Simulation summary

Compound & Space group & System & Theory & Remark & Result \\
\hline
polar o-Hf$_{0.5}$Zr$_{0.5}$O$_2$ co-doped on the cation sublattice with Sc (6.25%) and P (6.25%) & - & σ = 0, Hf$_{14}$Zr$_{14}$Sc$_2$P$_2$O$_{64}$ SQS (one configuration), homogeneous P reversal through P4_2/nmc & HSE06 on r²SCAN+rVV10 geometries & not checked against measurements; the tetragonal structure is distorted; the reversed state isn't stable & barrier for reaching the tetragonal structure 41.4 meV per formula unit \\
orthorhombic titanium disilicide & Fddd & free-standing (111) nanofilm (thickness 1.24 nm), shortest axis a, longest axis c, slab of 20 atomic planes terminated by Si on both sides, cut 0.28 Å above the next Si plane, top face carrying an ordered O layer at 4.4 atoms nm⁻², at 300 K with current in the [1-10] direction, resolved by projection onto atom-centred spheres & r²SCAN & partly reconstructed from the ideal cut & fraction of the ballistic conductance carried by layer 6 from the top (Si) 1.4 %; fraction of the ballistic conductance carried by layer 7 from the top (Si) 1.1 %; fraction of the ballistic conductance carried by layer 8 from the top (Si) 1.3 %; fraction of the ballistic conductance carried by layer 9 from the top (Si) 1.1 %; fraction of the ballistic conductance carried by layer 10 from the top (Ti) 10.4 %; fraction of the ballistic conductance carried by layer 11 from the top (Ti) 11.2 % \\
amorphous 2:3:1 indium-gallium-zinc oxide & - & O atom (bonded to 1 In and 2 Ga; 2.71 Å from the defect) at an O vacancy holding one H (charge +1; as H on metal; the missing O was bonded to 2 In and 1 Ga; nearest metals Ga at 1.9 Å, In at 1.9 Å, In at 2.5 Å, Ga at 2.9 Å and Zn at 3.0 Å) & r²SCAN & such values missed their lab check; a learned potential made the glass & ¹⁷O C_Q 5.97 MHz; quadrupole asymmetry parameter η 0.15 \\
wurtzite AlN & P63mc & Ge on Al's site next to Ti on Al's site, charge -1, spin 1/2, about Cs symmetry, nucleus: Ti with 4 N at 1.88 to 2.20 Å and 1 Ge at 2.62 Å, part of the defect and with the most spin & HSE06 & not checked against measurements & nuclear quadrupole coupling constant C$_Q$ of ⁴⁷Ti -19.0 MHz; η 0.20 \\